- NiV2O6 (P-31m): r2SCAN+U largest magnetic moment from the spin density integrated over an atomic sphere 1.69 Bohr magnetons
- MgMn4Si8O22 (P1): r2SCAN+U largest magnetic moment from the spin density integrated over an atomic sphere 4.08 Bohr magnetons
- MnGeOSe (P4/nmm): r2SCAN+rVV10 largest magnetic moment from the spin density integrated over an atomic sphere 3.77 Bohr magnetons
- Y5In (Cm): r²SCAN largest magnetic moment from the spin density integrated over an atomic sphere 0.25 Bohr magnetons
- Cs2ReClF5 (I4mm): r²SCAN largest magnetic moment from the spin density integrated over an atomic sphere 1.43 Bohr magnetons
- Fe4O2(O3)(AsO4)3(O2)2 (Cmm2): r2SCAN+U largest magnetic moment from the spin density integrated over an atomic sphere 3.84 Bohr magnetons
- SrMn(PO4)2 (C2/m): r2SCAN+U largest magnetic moment from the spin density integrated over an atomic sphere 2.54 Bohr magnetons
- chromium(III) sulphate (P2_1/c): r2SCAN+U largest magnetic moment from the spin density integrated over an atomic sphere 2.43 Bohr magnetons, relative energy of the lowest-lying non-altermagnetic spin structure (lowest altermagnet taken as zero) -1.1 meV per magnetic atom
- bismuth cobaltite (Pnma): r2SCAN+U largest magnetic moment from the spin density integrated over an atomic sphere 2.90 Bohr magnetons, avg. spin splitting (VBM − 1 eV to VBM) 0.038 eV, average spin splitting in the lowest 1 eV of unoccupied states 0.014 eV; vs observed: BiCoO3 (tetragonal, P4mm): ordered moment 3.24 μB (for Co)
- Y4FeZn (C2/c): r²SCAN largest magnetic moment from the spin density integrated over an atomic sphere 2.34 Bohr magnetons
- Y4Cu6MnS10 (P-1): r²SCAN largest magnetic moment from the spin density integrated over an atomic sphere 4.29 Bohr magnetons
- La2RhIr3Sb4 (P-4m2): r²SCAN largest magnetic moment from the spin density integrated over an atomic sphere 0.44 Bohr magnetons
- Y6TaO12 (R-3): r²SCAN largest magnetic moment from the spin density integrated over an atomic sphere 0.41 Bohr magnetons
- V2Co2Ni5 (P-1): r²SCAN largest magnetic moment from the spin density integrated over an atomic sphere 1.67 Bohr magnetons
- SrY2MnN4 (Cmcm): r²SCAN largest magnetic moment from the spin density integrated over an atomic sphere 2.14 Bohr magnetons
- MnPtPaO6 (C2/c): r²SCAN largest magnetic moment from the spin density integrated over an atomic sphere 3.31 Bohr magnetons, relative energy of the lowest-lying non-altermagnetic spin structure (lowest altermagnet taken as zero) -13 meV per magnetic atom